- Ag2SrGeS4 [No. 23], neutral S monovacancy (V_S): DFT-r2SCAN net magnetic moment of the vacancy supercell relative to the pristine supercell 0.00 μB
- (112) In6Ni4Ho surface [No. 121], nonmagnetic calculation: DFT-r2SCAN surface energy per unit area 1.28 J m-2
- (20-1) Bi5Sn2In5 surface [No. 12]: RPBE work function φ 3.89 eV
- (110) chalcopyrite SnMgAs2 surface [No. 122]: DFT-r2SCAN non-dissociative CO2 adsorption energy with the r2SCAN functional -0.45 eV
- orthorhombic dinickel germanide: DFT-r2SCAN atomic volume 11.6 A^3/atom
- Pb3Mg5Ba2 [No. 115]: DFT-r2SCAN modulus of rigidity 22 GPa, E-modulus 53 GPa
- Cu3AsSe4 [P-43m]: DFT-r2SCAN net magnetization 0.00 μB per atom
- InHo5Te4 [No. 87]: r²SCAN+rVV10 (remark: 4f moments left out) net magnetization 0.00 μB per atom
- (01-120) Cd5SeS4 surface [No. 160]: r²SCAN+rVV10 semilocal EA 4.73 eV, ionization potential (semilocal DFT) 5.94 eV
- ZnTc2Ti3 [No. 164]: r²SCAN+rVV10 formation enthalpy -0.49 eV per atom
- (0001) AlBiTeO6 surface [No. 163]: r²SCAN+rVV10 VBM depth below vacuum 5.41 eV
- ScSF [Pmmn]: DFT-r2SCAN optical dielectric constant calculated with r2SCAN 4.63
- AlCdSbSe [No. 29], neutral Se monovacancy (V_Se): r²SCAN+rVV10 net magnetic moment of the vacancy supercell relative to the pristine supercell 0.00 μB
- (111) Ga3Fe5 surface [No. 65]: DFT-r2SCAN surface energy per unit area 1.71 J m-2
- RbFeF4 [P4/mmm]: r²SCAN+U ρ_calc 3.71 g/cm³, decomposition energy (negative if stable) 18 meV atom⁻¹
- ThLa2B6C3 [No. 166]: DFT-r2SCAN B0 157 GPa